DFT results

1. decomposition of surface-bound SiFCH3 to surface-bound CH3 and SiF on silicon-terminated NbSi2(10-12): harmonic transition-state theory on RPBE//rev-vdW-DF2 log10 of the rate constant of the forward reaction in s⁻¹ at 200 °C 0.4, log10 of the rate constant of the forward reaction in s⁻¹ at 300 °C 2.4, log10 of the rate constant of the forward reaction in s⁻¹ at 400 °C 3.8, log10 k_b (s⁻¹ per site, unit coverages) at 300 °C 0.0
2. reaction Ta(N(CH3)2)N* + H* → TaN* + HN(CH3)2* on N-terminated ε-TaN(10-11): r²SCAN+rVV10//rev-vdW-DF2 (remark: this method puts whole depositions too far uphill) reaction energy for separately adsorbed reactants and products 1.14 eV
3. tetragonal (P42/nmc) Hf0.5Zr0.5O2 with Y on 12.5% of the cation sites, Ti on 6.25% of the cation sites and compensating vacancies on 3.12% of the O sites, stress-free, one quasi-random Hf13Zr13Y4Ti2O62 cell: r²SCAN+rVV10 (remark: the tetragonal cell is distorted, and is tetragonal only on average) cell volume per cation 33.67 Å³
4. 7 Si atoms per nm² between two hcp Ru(0001) crystals, bottom-to-top order, close-packed directions parallel: PBEsol + Landauer transport (remark: the same calculation in r2SCAN missed its lab check on sharp joins of pure metals; an idealized interface; a lower structure may exist) area-specific resistance 0.756 fΩ m², mean electron reflectivity 56.1 %, Landauer conductance per unit area 0.7420 ×10¹⁵ S/m²
5. the gas-phase dissociative ionization e⁻ + AlBr3(PMe3) → AlBr3 + PMe3⁺ + 2 e⁻: r²SCAN-D4//ωB97X-D3(BJ) (remark: not checked against measurements) thermodynamic threshold energy at 0 K 9.16 eV
6. monoclinic HfO2 (P21/c), C on O's site, charge +1, spin 1/2, on the O site with 3 Hf at a mean 2.08 Å, about C1 symmetry, nucleus: O with 1 C at 1.46 Å and 3 Hf at 2.20 to 2.22 Å, 1.46 Å from the atom with the most spin: r²SCAN on HSE06 geometries C_Q(¹⁷O) -7.47 MHz, Voronoi atomic spin population ρ 0.071 electrons
7. the reaction Al(C2H5)2* + TiCpCl3* → Al(C2H5)2Cl* + TiCpCl2* on Al-terminated Al3Ti(110): harmonic transition-state theory on RPBE//rev-vdW-DF2 log10 k_b (s⁻¹ per site, unit coverages) at 300 °C 4.7
8. antimony–gold neutral-atom pair in isolation, ΔE = E_pair − ΣE_atom, lowest electronic state identified: scalar-relativistic CCSD(T) (remark: not checked against measurements) two-body interaction energy at 1.5 Å separation 35.86 eV, two-body interaction energy at 1.6 Å separation 22.05 eV, two-body interaction energy at 1.8 Å separation 7.228 eV, two-body interaction energy at 2 Å separation 1.036 eV, two-body interaction energy at 2.2 Å separation -1.378 eV, two-body interaction energy at 2.4 Å separation -2.123 eV
9. an O vacancy holding two H in amorphous In-Ga-Zn oxide (In:Ga:Zn = 3:1:1), mean over sites: HSE06 (relaxed in HSE06) (remark: a learned potential made the glass; not checked against measurements; the RPA puts such levels lower in energy) E_c − ε(2+/0) -0.83 eV, E_C − ε(+2/0) after any downhill hop in each charge state -0.65 eV
10. scandium trialuminide (#221), freestanding 3.03 nm (110) film, thickness 21 atomic layers, two Al-terminated surfaces, T = 300 K, I ∥ [001]: PBEsol on rescaled r²SCAN geometries (remark: not checked against measurements) ballistic conductance per unit width for a Fermi level shift of -0.2 eV 21.7 G₀/nm, ballistic conductance per unit width for a Fermi level shift of -0.1 eV 21.7 G₀/nm, ballistic conductance per unit width for a Fermi level shift of +0.1 eV 18.4 G₀/nm, ballistic conductance per unit width for a Fermi level shift of +0.2 eV 18.4 G₀/nm
11. HgIn (#166), relaxed using the r2SCAN functional: GGA-PBEsol Sharvin conductance per unit area through the (0001) plane 0.969 ×10¹⁵ S/m², Sharvin conductance per unit area through the (10-10) plane 0.874 ×10¹⁵ S/m², Sharvin conductance per unit area through the (11-20) plane 0.854 ×10¹⁵ S/m², Sharvin conductance per unit area through the (10-11) plane 0.887 ×10¹⁵ S/m²
12. CH3NCH2O* + O* -> CH3NCHO* + OH* on Cu (111): r²SCAN+rVV10//rev-vdW-DF2 (remark: the same calculation in rev-vdW-DF2 missed its lab check) activation barrier from reactants adsorbed at infinite separation 0.91 eV
13. molybdenum (#229), substitutional Ga (Ga_Mo): r²SCAN point-defect relaxation volume from a 216-site supercell calculation -1.4 Å³, d_min(defect–Mo) 2.76 angstrom, net atomic charge of the Ga defect atom from Bader analysis -0.21 e
14. amorphous InGaZnO4 with 6.9 OH per nm², Cl atom (bonded to In, and to In of the surface) of intact adsorbed InCl3, coverage 0.86 per nm²: r²SCAN ΔSCF on r²SCAN+rVV10 geometries (remark: its lab check passed, but had no case like this; one small patch, and a learned potential made the glass; the surface is metastable, as it has a lower form; partly dissociated, with a bond stretched by over 18%; a bond of the surface opens) Cl 2p3/2 binding energy (referenced to the vacuum level of the adsorbate-free surface, calibrated to one measured line) 203.64 eV
15. fragmentation of Rh(111)-bound BH2OC(CF3)(CHC(CF3)(O)) into BH2 and hexafluoroacetylacetonate (hfac) adsorbates, hfac: hexafluoroacetylacetonate: r²SCAN+rVV10//rev-vdW-DF2 (remark: the same calculation in rev-vdW-DF2 missed its lab check; a bond is so stretched that an adsorbate may be little more than its pieces; the barrier may be far too high, as the path may not begin at the reactant's lowest pose; the slab's lower magnetic state isn't used) E_TS − E_IS, with the adsorbed reactant as initial state 0.71 eV
16. α-cristobalite SiO2(101) with 4.9 single silanols per nm², reaction O-SiI3* + H → O-SiI2* + HI (ligand's removal by a hydrogen atom; following O-H* + SiI4 → O-SiI3* + HI; the grafted Si is bonded to one O of the surface), 1.63 nm² cell: HSE06-D3(BJ)//r²SCAN+rVV10 theoretical gap between the highest occupied and lowest unoccupied levels of the unreacted thin slab (surface states included) 4.74 eV, vacuum-referenced highest occupied level of the unreacted slab -7.37 eV, energy of the slab's lowest unoccupied state relative to the vacuum level before reaction -2.63 eV, theoretical thin-slab band gap including surface states after the reaction and removal of any gaseous product 2.33 eV, E_HOMO − E_vac of the slab after the reaction step with any gaseous product removed -6.31 eV, vacuum-aligned lowest empty level of the slab after reaction and purge of any gaseous product -3.98 eV
17. gaseous GaMe2(O2CH), name: (formato)dimethylgallium: binary-encounter-Bethe (BEB) theory on Hartree-Fock orbitals with an ωB97M-V threshold (remark: not checked against measurements) peak total electron-impact ionisation cross-section 12.8 Å², electron energy E_max at peak ionization cross section 85 eV
18. H abstraction from SiH2OCH(CH2N(CH3)2)(CH3)* by the Si-terminated NiSi2(111) surface to give SiHOCH(CH2N(CH3)2)(CH3)* and H*: harmonic transition-state theory on r²SCAN+rVV10//rev-vdW-DF2 (remark: the same calculation in rev-vdW-DF2 missed its lab check on barriers) log10 of the rate constant of the forward reaction in s⁻¹ at 200 °C 2.6, log10 of the rate constant of the forward reaction in s⁻¹ at 300 °C 4.5, log10 of the rate constant of the forward reaction in s⁻¹ at 400 °C 5.8, log10 k_b (s⁻¹ per site, unit coverages) at 300 °C 6.2
19. HCHO adsorbed on Ir(111) already carrying 3.9 CH adsorbates per square nanometre, slab area 1.03 × 10⁻¹⁴ cm² per cell: r²SCAN+rVV10//rev-vdW-DF2 (remark: the same calculation in rev-vdW-DF2 missed its lab check on clean surfaces; an adsorbed state may be short-lived) change in adsorption energy relative to the clean surface (positive = weaker binding) 0.25 eV
20. amorphous In-Zn oxide (In:Zn = 1:5), Zn atom (bonded to 4 O; 3.55 Å from the defect) at an O vacancy holding one H (charge +1; as H on metal; the missing O was bonded to 3 In; nearest metals In at 2.1 Å, In at 2.2 Å, In at 2.9 Å, In at 3.5 Å and Zn at 3.6 Å): HSE06 on r²SCAN geometries (remark: such values missed their lab check; a learned potential made the glass) ⁶⁷Zn C_Q 25.3 MHz
21. strontium-doped HfO2, antipolar orthorhombic phase (Pbca), 3.12% of cation sites doped, 1.56% of oxygen sites vacant as compensation, Hf31SrO63 SQS supercell, one configuration, matched to the polar phase's (111) plane at +2% biaxial strain, own lowest-energy orientation: DFT-LDA (remark: not checked against measurements) shortest pseudocubic lattice parameter 5.017 angstrom, intermediate-length cell edge in the pseudocubic setting 5.061 angstrom, long-axis lattice parameter of the pseudocubic cell 5.235 angstrom
22. bare C54-TiSi2(001) vs. a-SiO2 (4.1 OH/nm²), initial uptake of bis(2,4-dimethylpentadienyl)ruthenium with no inhibitor, p_precursor = 10 Pa: transition-state theory on rev-vdW-DF2//r²SCAN+rVV10 (no better than guessing on published processes) (remark: this method missed its lab check on sticking probabilities; first steps on ideal surfaces, not a film's selectivity; one patch of a glass that a learned potential made; the slab has a lower form; this approach missed its lab check on selectivity; uptake on SiO2 is rough; uptake on TiSi2(001) may be too high) log10 of the uptake rate on TiSi2(001) over that on SiO2 at 150 °C 9.5, log10 of the uptake rate on TiSi2(001) over that on SiO2 at 250 °C 8.4, log10 of the uptake rate on TiSi2(001) over that on SiO2 at 350 °C 7.9
23. TMA/GaAs(110) (clean surface), intact molecule, surface coverage 0.74 nm^-2: RPA+rSE@PBEsol//r²SCAN+rVV10 (remark: not checked against measurements; counts from the monomer, though the vapour can be largely dimers) E_slab+ads − E_slab − E_ads,free -1.14 eV
24. Mo3Si (Pm-3n): PBEsol + non-self-consistent spin-orbit coupling on rescaled r²SCAN geometries (remark: not checked against measurements) bulk ballistic conductance per unit area along [10-1] at room temperature 0.763 ×10¹⁵ S/m²